First-principles data

## monoclinic ordered In0.125Ga0.875N(001) slab (Cm), top layer Ga2N2, then InGaN2, from the bulk band edges
r2SCAN meta-GGA results
VBM depth below vacuum: 6.23 eV

## orthorhombic ordered Ga0.5Al0.5N(100) slab (Pmc21), top layer GaN, then AlN, from the bulk band edges
HSE06 hybrid DFT results
VBM depth below vacuum: 6.76 eV

## tetragonal CoCu2O2S2Sr2(101) slab (I4/mmm), top layer CoO, then S, from the bulk band edges
r2SCAN meta-GGA results
VBM depth below vacuum: 4.67 eV

## GeO (Pca21), (120) surface, ending in Ge over O, from the bulk band edges
HSE06 hybrid DFT results
VBM depth below vacuum: 5.29 eV

## tetragonal silver zirconium fluoride (Ag2ZrF6) (P42/mnm), (110) facet, top layer F, then 2 F, from the bulk band edges
r2SCAN meta-GGA results
VBM depth below vacuum: 7.13 eV

## cubic ordered CdTe0.25Se0.75(110) slab (P-43m), top layer Cd2TeSe, then Cd2Se2, from the bulk band edges
HSE06 hybrid DFT results
VBM depth below vacuum: 6.14 eV

## rhombohedral rubidium strontium chromium oxide (Rb2SrCr2O8) (R-3m), (01-12) facet, top layer O, then Rb, from the bulk band edges
r2SCAN meta-GGA results
VBM depth below vacuum: 6.96 eV

## rhombohedral BaFNSr(11-20) slab (R3m), top layer BaFNSr, then BaFNSr, from the bulk band edges
HSE06 hybrid DFT results
VBM depth below vacuum: 2.43 eV